Computed values

compound	system	method	remark	net Bader charge of the silicon atom under attack [e]	AIM charge on the oxygen atom from the reactant molecule [e]
a-SiCN:H with 39 at.% H (modeled as Si36N22C28H54)	reaction Si-H + H2O → Si-OH + H2 of one molecule with one Si-H bond, at one 1.5 Å bond picked for a low transition state, with the attacked Si bonded to 1 H, 1 N and 2 C, and the leaving H to 1 Si, in the product	r2SCAN+rVV10	the glass is a bond-switching model	2.99	-1.45